r2SCANh predicts that tavorite LiFe(SO4)F (space group P-1) has a band gap by r2SCANh of 2.89 eV and an excess of the least direct gap over the band gap by r2SCANh of 0.00 eV.

r2SCANh predicts that α-Cr₂O₃ has a band gap by r2SCANh of 3.97 eV and an excess of the least direct gap over the band gap by r2SCANh of 0.06 eV. In experiments on it, the band gap is 3.3 eV (crystalline).

r2SCANh predicts that CoLi₄O₆Sn (space group C2, #5) has a band gap by r2SCANh of 2.41 eV and an excess of the least direct gap over the band gap by r2SCANh of 0.12 eV.

r2SCANh predicts that AlCrO3 (space group R3c) has a band gap by r2SCANh of 4.21 eV and an excess of the least direct gap over the band gap by r2SCANh of 0.03 eV.

r2SCANh predicts that Br₃V (space group P-1, #2) has a band gap by r2SCANh of 1.66 eV and an excess of the least direct gap over the band gap by r2SCANh of 0.00 eV.

r2SCANh predicts that Li₂MnO₄Si (space group P2₁, #4) has a band gap by r2SCANh of 4.30 eV and an excess of the least direct gap over the band gap by r2SCANh of 0.11 eV.

r2SCANh gives Na2FeO3 (space group C2/m) a band gap by r2SCANh of 1.90 eV and an excess of the least direct gap over the band gap by r2SCANh of 0.14 eV.

r2SCANh predicts that MnAs2O4 (space group P21) has a band gap by r2SCANh of 4.44 eV and an excess of the least direct gap over the band gap by r2SCANh of 0.00 eV.

r2SCANh predicts that FeLiS₂ (space group R3m, #160) has a band gap by r2SCANh of 1.70 eV.

r2SCANh gives CoO₄Sr₃ (space group C2/c, #15) a band gap by r2SCANh of 2.92 eV and an excess of the least direct gap over the band gap by r2SCANh of 0.10 eV.

r2SCANh gives AlCoCrO₄ (space group Imma, #74) a band gap by r2SCANh of 3.33 eV and an excess of the least direct gap over the band gap by r2SCANh of 0.04 eV.

r2SCANh predicts that AlLa₂NiO₆ (space group C2/m, #12) has a band gap by r2SCANh of 1.44 eV and an excess of the least direct gap over the band gap by r2SCANh of 0.20 eV.